Calculated properties

LAK on r²SCAN geometries run on amorphous Ga-Zn-O with Ga:Zn = 1:1, O atom (bonded to 3 Ga; 3.16 Å from the defect) at an O vacancy (charge 0; the missing O was bonded to 1 Ga and 2 Zn; nearest metals Ga at 1.5 Å, Zn at 1.6 Å, Zn at 1.7 Å, Zn at 3.5 Å and Zn at 3.6 Å) (remark: such values missed their lab check; a learned potential made the glass) finished: quadrupole coupling C_Q of ¹⁷O = 5.55 MHz
HSE06-D3(BJ)//r²SCAN+rVV10 run on 2×1-reconstructed silicon (001) surface passivated with hydrogen, reaction GaCH3(g) + H* → GaH(CH3)* (insertion in a surface bond) at a surface Ge atom next to Ge, 2.36 nm² cell (remark: not checked against measurements) finished: activation barrier (from the adsorbed state) = 0.86 eV, transition-state energy (relative to the separated reactants) = 0.05 eV, reverse barrier = 1.61 eV